## Ag2MgGeS4 (space group I-4, tetragonal)
DFT (r2SCAN) results
CBM effective mass: 0.24 m_e